r²SCAN+U run on Ni7UO2(BO4)2(BO3)2 (Pnnm) finished: net spin moment = 0.00 μB/atom
DFT-r2SCAN run on Cu1 Ir1 Rh4 (C2/m) finished: net spin moment = 0.26 μB/atom
r²SCAN+U run on Ba2 Gd1 O6 Pu1 (Fm-3m) finished: net spin moment = 0.00 μB/atom
DFT-r2SCAN run on Al1 Co2 La2 (C2/c) finished: net spin moment = 0.00 μB/atom
DFT-r2SCAN run on gadolinia (Gd₂O₃) (R-3c) finished: net spin moment = 0.00 μB/atom
r²SCAN+rVV10 run on Cs2 Pd3 Se6 U1 (Fmmm) finished: net spin moment = 0.17 μB/atom
DFT-r2SCAN run on Ir1 Mn2 Si1 (I-4m2) finished: net spin moment = 0.00 μB/atom
DFT-r2SCAN run on Fe7 Ni5 (Cmmm) finished: net spin moment = 1.99 μB/atom